* Mg3ZnBi2Sb2N8 in P1: PBEsol effective mass of electrons 0.63 m_e
* Cu₂MnSiS₄ in I4̄2m, tetragonal: r2SCAN effective mass of electrons 1.94 m_e
* HfW₂O₈ in C2/m, monoclinic: rev-vdW-DF2 effective mass of electrons 0.83 m_e
* ordered AlAs₀.₄Sb₀.₆ in Cm, monoclinic: MS2 (remark: doubtful) effective mass of electrons 0.38 m_e
* Zr₃Pd₃GeSi₂ in Imm2, orthorhombic: WC (remark: doubtful) effective mass of electrons 0.69 m_e
* ordered MoSe₀.₅Te₁.₅ in P2/m, monoclinic: WC effective mass of electrons 0.55 m_e
* MgCd₃Zn₂S₆ in P31m, trigonal: r2SCAN effective mass of electrons 0.20 m_e
* SrMg₅P₄ in P3̄m1, trigonal: HISS effective mass of electrons 0.46 m_e
* SrPb₂O₂Cl₂ in C2/m, monoclinic: HISS effective mass of electrons 0.55 m_e
* SnH₂F₂ in P2₁, monoclinic: rVV10 effective mass of electrons 0.75 m_e
* AlZrTaO6 in P42nm: MS0 effective mass of electrons 1.22 m_e
* AgCoCl₃ in Cmc2₁, orthorhombic: r2SCAN+rVV10 (remark: not the ground state) effective mass of electrons 4.21 m_e